Computed values

r²SCAN+rVV10//rev-vdW-DF2 run on the reaction Rh(EtCp)* + O* → Rh(cyclo[C(CHCH3)CHCHCHCH])* + OH* on Rh(211) (remark: the same calculation in rev-vdW-DF2 missed its lab check; the slab's lower magnetic state isn't used) finished: activation barrier from the separately adsorbed reactants = 1.23 eV
PBE0-D3(BJ)/SMD//B3LYP-D4 run on Si-C cleavage by H3PO4(aq) in Si(OH)3-CH2SiH3 (cluster model for SiC or SiCO), 3 further explicit waters, etchant at 1 mol/L, dissociative path (remark: this method missed its lab check) finished: Gibbs energy barrier at 25 °C (largest rise from the reactants or any minimum reached first) = 136.6 kJ/mol, log10 of the Eyring rate per bond in s⁻¹ (25 °C, 1 mol/L of etchant) = -11.1